[PET-OMat-S (machine-learned potential)] ilmenite-type MgSnO3 [R-3], In substituting for Sn, 1 in 8: energy of substitution = 1.60 eV
[SevenNet-0 (machine-learned potential)] HfC [I4/mmm], S substituting for C, under +0.5% of biaxial strain in the (001) plane, 1 in 16: energy of substitution = -1.01 eV
[SevenNet-l3i5 (machine-learned potential)] caesium superoxide (CsO2) [I4/mmm, #139], F_O, under -2% of biaxial strain in the (001) plane, 1 in 16: energy of substitution = -0.72 eV
[vdW-DF-cx] zinc(II) sulfide (ZnS) [Cm, #8], Cd_Zn (site 2 of 5), 1 in 15 (remark: doubtful: it includes the strain energy of another functional's geometry): energy of substitution = 0.49 eV
[SevenNet-l3i5 (machine-learned potential)] PbZnS2 (lead zinc sulfide) [P6_3mc, #186], Ga_Pb, 1 in 8 (remark: doubtful: it includes the strain energy of another functional's geometry): energy of substitution = -0.31 eV
[PBEsol] Ce2ZrS6 (cerium zirconium sulfide) [P-3m1, #164], Y_Ce, 1 in 8: energy of substitution = 0.49 eV
[PBEsol+D3(BJ)] Mg2ZnO3 (magnesium zinc oxide) [Immm, #71], Cl_O (site 1 of 2), 1 in 15 (remark: doubtful: it includes the strain energy of another functional's geometry): energy of substitution = 5.50 eV
[AM05] MoSi5C6 [Cm, #8], P_C (site 6 of 6), 1 in 18 (remark: doubtful: it includes the strain energy of another functional's geometry): energy of substitution = -0.58 eV
[PBE] In2AlPAs2 [P3m1, #156], Cd_In (next to 1 As and 3 P), 1 in 8: energy of substitution = 0.82 eV
[rVV10] β-tin elemental silicon [I4_1/amd, #141], Ga_Si, 1 in 32 (remark: doubtful: it includes the strain energy of another functional's geometry): energy of substitution = 0.19 eV
[PET-OMAD-S (machine-learned potential)] Hg2STe [R3m, #160], Bi_Te, 1 in 7: energy of substitution = 1.01 eV
[PBE] ScInN2 (scandium indium nitride) [R-3m, #166], Pb_Sc, 1 in 7 (remark: doubtful: it includes the strain energy of another functional's geometry): energy of substitution = 7.05 eV